First-principles data

When F6HfMg (space group R-3, #148) is calculated with r2SCAN, the magnetic moment is 0.00 μB/atom.
We ran r2SCANh on Ca2DyO6Ta (space group P21/c, #14) (remark: 4f moments left out) and found that its magnetic moment is 0.00 μB/atom.